Calculated properties

| Compound | Symmetry | Method | Remark | Electron band mass [m_e] |
|---|---|---|---|---|
| RbNa2CuS2 | I4/mmm | optB88-vdW | - | 0.38 |
| MgSc2SnN4 | I-42m | r²SCAN | - | 0.35 |
| CdSiCl6 | R-3 | HSE06 | - | 0.48 |
| Ba<sub>2</sub>MgSe<sub>3</sub> | #71 | WC | - | 0.41 |
| LiHfPtAl | #216 | LDA | - | 1.74 |
| Rb2ZrClI4Br | I4mm | mBEEF | doubtful | 1.61 |
| BeZn<sub>3</sub>TeS<sub>3</sub> | #8 | BLYP | - | 0.22 |
| Bi2OSe2 | C2/m | r2SCAN+D3(BJ) | - | 0.23 |
| K2AuH5 | I4mm | r²SCAN | - | 0.73 |
| BaMgAsCl | #129 | PBEsol | - | 0.33 |
| Ca<sub>5</sub>MgSSe<sub>5</sub> | #8 | HLE17 | doubtful | 0.52 |
| Be<sub>2</sub>Zn<sub>3</sub>S<sub>2</sub>Se<sub>3</sub> | #160 | r2SCAN+rVV10 | - | 0.20 |
| Sr2TiPtO6 | I4/m | LAK | doubtful | 0.39 |
| Mg<sub>2</sub>AuGaS<sub>4</sub> | #121 | PBEsol | - | 0.18 |
| Al<sub>4</sub>SeS<sub>3</sub>Cl<sub>4</sub> | #156 | LDA | doubtful | 0.36 |
| As2OSeS | P1 | rMGGAC | - | 0.31 |
| CaMg<sub>2</sub>SeS<sub>2</sub> | #71 | r²SCAN | doubtful | 0.46 |
| RbKAgNbO<sub>4</sub> | #82 | PBEsol | - | 0.65 |
| ordered Mg<sub>0.75</sub>Hg<sub>0.25</sub>S<sub>0.5</sub>Se<sub>0.5</sub> | #25 | r2SCAN+D4 | - | 0.24 |
| CaInFeF<sub>6</sub> | #149 | LDA | doubtful | 6.33 |
| AgCuZnSnTe<sub>4</sub> | #82 | HSE06 | - | 0.06 |
| La<sub>2</sub>SeF<sub>2</sub>Cl<sub>2</sub> | #166 | LDA | - | 0.87 |
| VPb<sub>2</sub>Cl<sub>6</sub> | #12 | r²SCAN | - | 1.01 |
| RbBaF<sub>3</sub> | #161 | PBEsol | - | 0.53 |
| ordered KAlSe<sub>1.5</sub>S<sub>0.5</sub> | #1 | PBEsol | - | 0.32 |
| Al5Sb3Se3 | Pmm2 | LDA | - | 0.20 |
| Ba<sub>2</sub>SeH<sub>2</sub> | #139 | PBEsol | - | 0.45 |
| Na<sub>2</sub>NbO<sub>3</sub>F | #107 | vdW-DF3-opt1 | doubtful | 0.43 |
| SrCaCdTeO<sub>6</sub> | #8 | AM05 | - | 0.39 |
| Tl<sub>2</sub>BaSn<sub>2</sub>Te<sub>4</sub> | #12 | r²SCAN | doubtful | 0.25 |
| Cs<sub>2</sub>TlTaSe<sub>4</sub> | #121 | PBEsol | - | 0.93 |
| CsLuInF<sub>7</sub> | #38 | SOGGA | - | 0.58 |